Computed values

clean (110) surface of tungsten, C atom (bonded to 3 H and Si; one of 3 alike) of intact adsorbed SiMe3(NEt2), adsorbed at a surface density of 0.88 × 10¹⁴ per cm²; r²SCAN on r²SCAN+rVV10 geometries; ground-state Bader charge of C: -0.75 e; QTAIM charge of C in the presence of the core hole, including the hole's charge: -1.45 e; gain in QTAIM electron population of the adsorbate due to the core hole (exaggerates the charge transfer): 0.40; difference between the highest and lowest initial-state C 1s shifts of like atoms: 0.08 eV
F-terminated monoclinic HfO$_2$(001) (7.6 bridging F/nm²), F atom (bonded to C; F-C 1.31 Å; one of 2 alike) of intact adsorbed hexafluoroacetylacetone (enol), adsorbed at a surface density of 0.95 × 10¹⁴ per cm²; r²SCAN ΔSCF on r²SCAN+rVV10 geometries (remark: not checked against measurements; one of several forms of this termination; the surface is metastable, as it has a lower form; at best metastable, as a reacted form is lower); F 1s binding energy shift with respect to F bonded to C in Hhfac vapor, average of 3 like atoms: -0.25 eV; initial-state part of the F 1s shift (relative to F bonded to C in gaseous Hhfac, a mean over 3 such atoms): 0.72 eV; final-state (screening) part of the F 1s shift (relative to F bonded to C in gaseous Hhfac, a mean over 3 such atoms): -0.97 eV